First-principles data

- Rb2SbF5 in Cmcm, (001) surface, 6.8 Å film: DFT (r2SCAN) average nearest-neighbor distance 2.236 Å, slab thickness d between the centres of the outermost atoms 5.619 Å, smallest interatomic separation 1.974 Å